Calculated properties

Ni (Fm-3m), kink in the B step (close-packed, with a triangular microfacet) on the (111) surface, unreconstructed, from the vicinal (13 15 7) surface with kinks 8.6 Å apart and terraces 7.1 Å wide / DFT (PBEsol) (remark: the same calculation in r2SCAN+rVV10 missed its lab check) / kink formation energy E_k: 225 meV / estimated mean separation of thermally excited kinks (25 °C, independent-kink approximation): 790 nm / estimated mean separation of thermally excited kinks (200 °C, independent-kink approximation): 31 nm / estimated mean separation of thermally excited kinks (400 °C, independent-kink approximation): 6.2 nm